Within rev-vdW-DF2, an ordered monolayer of the alkyne C14H26 (R-C≡CH → RCC* + ½ H2, R = dodecyl) on Rh(111) (clean surface) (surface density 5.36 molecules per nm², 1 in each cell) (remark: this kind of calculation missed its lab check) is found to have a monolayer thickness (from the uncoated surface's top atom to the molecules', not counting H) of 17.2 Å.